DFT results

Cd4SnGeO8 in C2/m
functional: MACE-MPA-0 (machine-learned potential)
remark: without LO-TO splitting
highest zone-center phonon frequency: 595 cm-1

Pt3Rh in Pm-3m, cubic
functional: r²SCAN
remark: without LO-TO splitting
highest zone-center phonon frequency: 203 cm-1

InGaSbP in P4/nmm, tetragonal, on the lattice of InGaSbAs
functional: PBEsol
remark: without LO-TO splitting
highest zone-center phonon frequency: 222 cm-1

Sn4PbGeSi2 in Cm
functional: LDA
remark: without LO-TO splitting
highest zone-center phonon frequency: 376 cm-1